1. BaCa₂RhO₅ (Immm): r2SCAN meta-GGA electron effective mass m* 3.30 m_0
2. NaLiCeS3 (P21/m): r2SCAN meta-GGA energy above the convex hull 37 meV atom⁻¹, E_coh per atom 4.34 eV per atom, crystal density 3.35 g/cc